With r²SCAN, we obtain for cubic BAs in F-43m (under a constant hydrostatic tension of 2 GPa, in shear on (111) along [11-2], other stresses relaxed, stress and strain counted from the hydrostatic state) (remark: on a coarse k-mesh that may miss the band edges) an energy gap Eg at the strain of maximum r2SCAN stress of 0.00 eV.
With binary-encounter-Bethe (BEB) theory on G0W0 levels//ωB97X-D3(BJ), we obtain for gaseous SiH (name: silylidyne radical) (remark: not checked against measurements) an electron-impact ionisation rate coefficient for Maxwellian electrons at kT = 2 eV of 5.1e-16 m³/s, an electron-impact ionisation rate coefficient for Maxwellian electrons at kT = 3 eV of 2.9e-15 m³/s, an electron-impact ionisation rate coefficient for Maxwellian electrons at kT = 5 eV of 1.3e-14 m³/s and an electron-impact ionisation rate coefficient for Maxwellian electrons at kT = 10 eV of 5e-14 m³/s.
With ωB97M-V//r2SCAN+rVV10, we obtain for the reaction OH* + H2O2 → OOH* + H2O (surface group's replacement) on hydroxylated wurtzite ZnO(0001) surface with a bridging OH density of 5.6 nm⁻² (1.08 nm² cell) (remark: not checked against measurements; no saddle was found; the barrier from the intact adsorbed state is unknown; the polar slab has an unscreened field; the product isn't quite the equation's) an overall kinetic barrier for reaction and desorption (largest cumulative climb between any state and a later one) of 0.93 eV.
Calculations on a gadolinium atom occupying an aluminum lattice site in cubic ordered Ga0.75Al0.25P in P-43m (an ordered alloy) with r2SCAN with HSE06 band edges yield a single stable charge state of the dopant of 0.00 e.
With r2SCAN+rVV10, we obtain for the band of the scissor of SiH2 bonded to Ge and Si (one mode per cell) at the reacting site after the step Si2H6(g) → Si2H5* + H* (at two bonded surface atoms (bare Si and bare Ge)) on Si(110) surface with all other sites capped by H (1.3 nm² cell) (remark: not checked against measurements; the product may have lower forms) an integrated IR absorption intensity per cell, polarised along the surface normal of 8.3 km/mol.
Calculations on a Hf atom (bonded to 6 O at 2.02 to 2.23 Å; 5.7 Å from the defect's centre; 4.8 Å into the amorphous Hf0.5Zr0.5O2 from the SiO2/Hf0.5Zr0.5O2 interface nearest the channel's upper face) at interstitial H (charge +1; 1.4 Å into the amorphous Hf0.5Zr0.5O2 from the SiO2/Hf0.5Zr0.5O2 interface nearest the channel's lower face) in a stack of Hf0.5Zr0.5O2/SiO2 (IL)/Si(001) with PBEsol ΔSCF on HSE06 geometries (remark: atoms' shifts narrowly missed their lab check; one small model of the interface; a final state kept from drawing electrons into an empty level; the frozen core made Hf's shifts 21% too large in test molecules) yield a ΔBE(Hf 4f) vs. the interior mean of defect-free amorphous Hf0.5Zr0.5O2 of 0.21 eV, an initial-state component of the Hf 4f binding-energy shift, referenced to the average peak position inside the pristine a-Hf0.5Zr0.5O2 of 0.22 eV and a Hf 4f CLS, screening part (ref. mean line inside defect-free a-Hf0.5Zr0.5O2) of -0.01 eV.
Calculations on Pd in Fm-3m (in tension along [111], other stresses relaxed) with PBEsol (remark: past the first instability in r2SCAN) yield a tensile Cauchy stress σ at a strain of 25% of 26.4 GPa, a tensile Cauchy stress σ at a strain of 27.5% of 26.5 GPa, a tensile Cauchy stress σ at a strain of 30% of 26.3 GPa and a tensile Cauchy stress σ at a strain of 32.5% of 25.8 GPa.
Calculations on an iron atom occupying a magnesium lattice site in rock-salt MgO (charge +1, spin 5/2, about Oh symmetry, nucleus: Fe with 6 O at 2.05 Å, part of the defect and with the most spin) with DD-PBE0 on HSE06 geometries (remark: transition-metal guests' couplings missed their lab check; the orbital term is left out, and may be large) yield an A_iso(⁵⁷Fe) of -22.4 MHz and an anisotropic ⁵⁷Fe hyperfine coupling constant b (A∥ = a + 2b) of 0.00 MHz.
Calculations on an MFM capacitor at V = 0 (film: Pca21 Hf0.5Zr0.5O2 (001), both electrodes: W (110)) (8 cation planes thick, ordered alloy, bcc W strained to fit the film, abrupt single-domain model, polarization counted from cubic fluorite, with Sr in place of all the outermost cations and 1 O removed for each outermost cation at its top interface, polarized away from the top interface) with RPBE on r2SCAN+rVV10 geometries (remark: the same calculation in HSE06 missed its lab check) yield an EC − EF at the interface that the polarisation points away from of 0.91 eV, an electron barrier height for polarization directed toward the interface of 1.86 eV, a p-type SBH (polarization away from the interface) of 3.26 eV and a hole SBH at the interface on the head side of the polarization vector of 2.31 eV.
Calculations on the removal of one surface atom as CO2(g) on 4H-SiC(000-1), with one H on each top C atom, after adsorbing 24.4 O per nm² (0.98 nm² cell) with RPBE//r2SCAN+rVV10 (remark: not checked against measurements; a rebuilt layer, which a real surface needn't reach; an upper bound; on the hexagonally stacked one of this polytype's two terraces) yield an E_removal (easiest site found, any ligands from the surface) of 4.24 eV.
Calculations on a tungsten interstitial defect in α-Al2O3 (net spin 1 μB at charge +3 and 2 μB at charge +2, in a metastable form at charge +3) with DD-r2SCAN (remark: one charge is never the lowest (negative U); the same atoms are lower as another defect; from an extrapolated curve; such barriers missed their lab check, and real ones can be far lower) yield a hole capture barrier Eb (classical, CCD, initial charge state q = +2) of 1.89 eV.
With LAK with a full core hole on r2SCAN geometries, we obtain for an O atom (of a hydroxyl; neighbours Ga at 1.95 Å (which has 4 O), In at 2.20 Å (5 O), In at 2.35 Å (6 O); H at 0.990 Å; 0.99 Å from the defect) at interstitial H (charge +1; as a hydroxyl; nearest metals Ga at 2.4 Å, In at 2.5 Å, In at 2.8 Å, In at 2.9 Å and In at 3.0 Å) in amorphous In-Ga-Zn oxide (In:Ga:Zn = 3:2:1) (1 eV broadening, energy scale calibrated to ZnO's measured peak) (remark: not checked against measurements; a learned potential made the glass) an O K-edge peak absorption cross section (single peak) of 1.42 Mb.